Computed values

When rhombohedral germanium monoselenide is calculated with r2SCAN+rVV10, quasi-harmonic to first order, the average linear thermal expansion coefficient from 300 to 1000 K calculated with r2SCAN is 12.4 ppm/°C, the r2SCAN thermal pressure coefficient at room temperature is 1.24 MPa/K, the Grüneisen γ (300 K, r²SCAN + dispersion correction) is 0.709 and the mean linear thermal expansion coefficient at room temperature from r2SCAN is 12.4 ppm/°C.

We ran hybrid DFT (HSE06) on BeGeN₂ (Pna2₁, orthorhombic) (carriers: electrons) and found that its min[E_CB2(k) − E_CB1(k)] for k near the CBM (HSE06, up to 5 eV) is 1.28 eV.